Task: estimate the CAM-B3LYP result for Ca2Li8AsP3 (Pm, No. 6) (remark: doubtful: it includes the strain energy of another functional's geometry).
Answer: energy of mixing from CaLi4P2 and CaLi4As2 in the R-3m structure 2.056 meV/atom